First-principles data

| Formula | Space group | Functional | Bulk modulus B [GPa] |
|---|---|---|---|
| Rh3ZnGa2 | P4/mmm, #123 | PET-OMat-S (machine-learned potential) | 174 |
| InSbO3 | R3m, #160 | PBEsol | 79 |
| Rb4RhO4 | C2/m, #12 | MACE-MPA-0 (machine-learned potential) | 27 |
| AgHg2BSe3S | Pmn2_1, #31 | PBEsol | 62 |
| W2AgRh | Pmm2, #25 | PBEsol | 270 |
| Ti2TaCu3 | P2/m, #10 | PBEsol | 155 |
| EuLaPt2Zn2 | P-3m1, #164 | r²SCAN | 77 |
| MgHfAu4Zn2 | P4/mmm | MACE-MPA-0 (machine-learned potential) | 107 |
| YScV2O8 | I-4 | PBEsol | 162 |
| Ba2CaScSb2 | P-4m2, #115 | optB88-vdW | 27 |
| Ag4TeSe | P4mm | MACE-MPA-0 (machine-learned potential) | 16 |
| Cd2SiTe4 | I-42m | PBEsol | 25 |
| KRhTe2 | P-3m1 | PET-MAD-S 1.6 (machine-learned potential) | 44 |
| Y2Mn2Ga | Cmmm | HSE06 | 89 |
| Hg2As3P | Pc | HSE06 | 52 |
| Sc2InYN4 | P4mm, #99 | PBEsol | 182 |
| Ca4GeTe5 | I4, #79 | PBEsol | 40 |
| Ba2Ir2CuRhB4 | C222, #21 | PBEsol | 92 |
| Ti2Zn3Ga | Pmm2 | MACE-MPA-0 (machine-learned potential) | 110 |
| PtPd5 | Cmmm | PBEsol | 219 |
| HfMn4Zn | F-43m, #216 | MACE-MPA-0 (machine-learned potential) | 150 |
| LiLaAg2 | R-3m | PBEsol | 54 |
| SrPtSO6 | P312, #149 | MACE-MPA-0 (machine-learned potential) | 113 |
| Mg5HgO6 | Amm2 | PET-MAD-S 1.6+D3(BJ) (machine-learned potential) | 129 |